First-principles data

NaLa₂Ti₆Bi₁₀ (space group Fmmm, #69) / r²SCAN+rVV10 (remark: the magnetic order is undecided) / maximum local moment m_max 0.07 Bohr magnetons / μ0M 0.01 T / absolute spin polarisation at the Fermi level 8 % / energy advantage of parallel spin alignment over the best alternative arrangement 1.9 meV per magnetic atom
Ni₄TiGe₃O₁₂ (space group R-3, #148) / r²SCAN / cell volume per atom 9.7 A^3/atom
Sc₆Hf₃C₆Sb₂ (space group P-31m, #162) / r²SCAN / shear modulus 74 GPa / E-modulus 184 GPa
NaLi₃Mo₆Se₈ (space group P1, #1) / r²SCAN / density ρ 6.00 g/cm³ / cohesive energy (E_coh) 4.21 eV/atom